LAK predicts that TiAgPt2 (P4/mmm) has a heat of formation of -0.47 eV per atom.

MACE-MPA-0 (machine-learned potential) predicts that Sn3Ge2Si (P3m1) has a heat of formation of 0.06 eV per atom.

SevenNet-l3i5 (machine-learned potential) predicts that Cu2AgSn (Fm-3m) has a heat of formation of 0.05 eV per atom.

PBE gives MnSnN2 (C2/m) (remark: doubtful) a heat of formation of 0.28 eV per atom.

r2SCAN predicts that InGaP2 (P3m1) has a heat of formation of -0.40 eV per atom.

PBEsol predicts that Ta2W2MoN5 (C2) has a heat of formation of -0.78 eV per atom.

PBEsol+D3 predicts that Mg3Sn5O8 (P4mm) (remark: doubtful: it includes the strain energy of another functional's geometry) has a heat of formation of -1.79 eV per atom.

MACE-MPA-0 (machine-learned potential) gives In2GaAlO6 (R3) a heat of formation of -2.09 eV per atom.

MACE-MPA-0 (machine-learned potential) gives TiGeO4 (Pmmm) a heat of formation of -2.47 eV per atom.

MACE-MPA-0 (machine-learned potential) gives AuInO2 (P4mm) (remark: doubtful: it includes the strain energy of another functional's geometry) a heat of formation of -0.39 eV per atom.

rev-vdW-DF2 predicts that WMnP2Br2 (P-6m2) has a heat of formation of -0.32 eV per atom.

PBEsol predicts that RuNi3Si8 (Cmmm) has a heat of formation of -0.45 eV per atom.

PBEsol predicts that Bi2InGaO6 (P-6m2) has a heat of formation of -1.42 eV per atom.

SevenNet-0 (machine-learned potential) gives TaMoW2 (Pmmm) a heat of formation of -0.20 eV per atom.

RPBE predicts that Nb2RuFe (P4/mmm) (remark: doubtful: it includes the strain energy of another functional's geometry) has a heat of formation of -0.11 eV per atom.

RPBE predicts that Ru2CoNiSi8 (P4mm) (remark: doubtful: it includes the strain energy of another functional's geometry) has a heat of formation of -0.30 eV per atom.

PBE gives Sr5W5Si6 (Cm) (remark: doubtful: it includes the strain energy of another functional's geometry) a heat of formation of 0.27 eV per atom.

LAK predicts that SiGe2 (P-3m1) has a heat of formation of 0.03 eV per atom.

PBE predicts that NaHgSb (P63/mmc) has a heat of formation of -0.22 eV per atom.

PBE+D3(BJ) predicts that defect chalcopyrite ZnGa2S4 has a heat of formation of -0.83 eV per atom.

r2SCAN gives K2PdH4 (I4/mmm) a heat of formation of -0.36 eV per atom.

WC gives Sn5Ge5Si6 (Cm) (remark: doubtful: it includes the strain energy of another functional's geometry) a heat of formation of 0.13 eV per atom.

r²SCAN+rVV10 predicts that ScZnAlO4 (R3m) (remark: doubtful: it includes the strain energy of another functional's geometry) has a heat of formation of -3.10 eV per atom.

PBEsol gives ScGa2In3N6 (Cm) a heat of formation of -0.44 eV per atom.

PBEsol gives MnCoNiGe (F-43m) a heat of formation of -0.22 eV per atom.

SCAN predicts that hexagonal ReB2 (remark: doubtful: it includes the strain energy of another functional's geometry) has a heat of formation of -0.39 eV per atom.

LAK gives cubic perovskite AlBiO3 (Pm-3m) (remark: doubtful: it includes the strain energy of another functional's geometry) a heat of formation of -2.21 eV per atom.

PBEsol gives PbSrSn2O6 (Fm-3m) (remark: doubtful: it includes the strain energy of another functional's geometry) a heat of formation of -1.81 eV per atom.

PET-OMAD-S (machine-learned potential) predicts that PbSnSTe (R3m) has a heat of formation of -0.40 eV per atom.

PBE+D3 gives GaAl3P2As2 (R3m) a heat of formation of -0.53 eV per atom.

r2SCAN predicts that Nb2Ru3Co3 (P-4m2) (remark: doubtful: it includes the strain energy of another functional's geometry) has a heat of formation of -0.02 eV per atom.

optB88-vdW predicts that MgAl3B8 (C2/m) (remark: doubtful: it includes the strain energy of another functional's geometry) has a heat of formation of -0.11 eV per atom.